1. decomposition of surface-bound CH3OH to surface-bound CH3O and H on Mo(110) with 5.3 coadsorbed Cl atoms per nm², A = 1.12 nm²: harmonic transition-state theory on RPBE//rev-vdW-DF2 (remark: the layer rearranges into a higher form than its reference, and a lower one may exist; any barrier to entering the layer is left out) log10 of the reaction probability per collision from the gas (300 °C, if the layer doesn't block it) -9.1